Relaxed structures from a DFT study of SiH2Cl adsorbed on Sc/Si-terminated ScSi(010) (axes c < a < b)

They can include metastable forms and reference structures, such as a clean host or a free molecule. Learned potentials proposed many of the starting structures, and made any amorphous part.

A slab (ClH2Sc32Si33), relaxed in rev-vdW-DF2 with the first 32 atoms held:
68
Lattice="10.8048 0 0 -0.896 10.7675 0 0 0 25" pbc="T T F"
Sc 0.619 0.673 6
Sc 6.022 0.673 6
Sc 3.096 3.365 6
Sc 8.499 3.365 6
Sc 0.171 6.057 6
Sc 5.574 6.057 6
Sc 2.648 8.749 6
Sc 8.051 8.749 6
Si 3.321 0.673 6.562
Si 8.723 0.673 6.562
Si 0.395 3.365 6.562
Si 5.798 3.365 6.562
Si 2.873 6.057 6.562
Si 8.275 6.057 6.562
Si -0.053 8.749 6.562
Si 5.35 8.749 6.562
Si 4.559 2.019 8.182
Si 9.961 2.019 8.182
Si 1.634 4.711 8.182
Si 7.036 4.711 8.182
Si 4.111 7.403 8.182
Si 9.514 7.403 8.182
Si 1.186 10.095 8.182
Si 6.588 10.095 8.182
Sc 1.858 2.019 8.744
Sc 7.26 2.019 8.744
Sc 4.335 4.711 8.744
Sc 9.738 4.711 8.744
Sc 1.41 7.403 8.744
Sc 6.812 7.403 8.744
Sc 3.887 10.095 8.744
Sc 9.289 10.095 8.744
Sc 4.56 2.033 10.938
Sc 9.982 2.02 10.944
Sc 7.033 4.736 10.945
Sc 4.115 7.392 10.916
Sc 1.182 10.093 10.926
Sc 6.606 10.102 10.935
Sc 1.639 4.686 10.951
Sc 9.489 7.409 10.952
Si 1.88 2.002 11.533
Si 7.27 2.034 11.471
Si 4.331 4.718 11.532
Si 9.739 4.714 11.488
Si 1.386 7.374 11.454
Si 6.795 7.426 11.53
Si 3.909 10.112 11.474
Si 9.297 10.096 11.528
Si 2.64 8.722 12.939
Si 6.052 0.711 13.095
Si 8.505 3.376 13.149
Si 0.16 6.045 13.147
Si 0.649 0.664 13.181
Si 3.107 3.342 13.198
Si 5.561 6.089 13.18
Si 8.025 8.762 13.191
Sc 8.728 0.693 13.58
Sc 0.395 3.368 13.589
Sc 5.815 3.374 13.583
Sc 8.277 6.063 13.591
Sc 3.383 0.563 13.707
Sc 2.834 6.114 13.659
Sc 0.009 8.722 13.656
Sc 5.248 8.813 13.695
H 2.831 7.002 15.532
Si 1.815 8.216 15.648
Cl 3.644 9.815 15.839
H 1.827 8.14 17.17
